Ruthenium replacing titanium (Ru_Ti) in tetragonal strontium titanate in I4/mcm, tetragonal (net spin 3 μB at charge +1 and 2 μB at charge 0) was studied in HISS (remark: depends on the cell's size; may include a distortion of the host itself; from an extrapolated curve; such barriers missed their lab check, and real ones can be far lower), where its classical capture barrier from the configuration-coordinate curves (electron capture at charge +1) equals 0.21 eV. Within DFT-r2SCAN, lithium replacing aluminum (Li_Al) in wurtzite aluminum nitride (net spin 3 μB at charge +1 and 2 μB at charge 0, in a metastable form at charge 0) (remark: the spin is unsure; the carrier changes its orbital on the way; such barriers missed their lab check, and real ones can be far lower) is found to have a classical capture barrier from the configuration-coordinate curves (hole capture at charge 0) of 0.09 eV. platinum dialuminide in Fm-3m, cubic (fluorite-type structure, under a constant hydrostatic pressure of 4 GPa, in tension along [111], other stresses relaxed, stress and strain counted from the hydrostatic state) was studied in RPBE (remark: past the first instability in r2SCAN), where its true tensile stress (at 30% tensile strain) equals 18.1 GPa, its true tensile stress (at 32.5% tensile strain) equals 18.5 GPa and its true tensile stress (at 35% tensile strain) equals 18.1 GPa. Within r2SCAN+rVV10, the band of the Ir-H stretch of IrH bonded to 9 Ir and Si (one mode per cell) at the reacting site after the step SiH2Cl* → SiH2* + Cl* (earlier: SiH2Cl2 dissociates at its bond to Cl) on clean Ir(111) surface (1.0 nm² cell) (remark: not checked against measurements; one H had left the Si atom beforehand, which the equation doesn't show; the product may have lower forms) is found to have an infrared intensity (per cell, field normal to the surface) of 1.2 km/mol.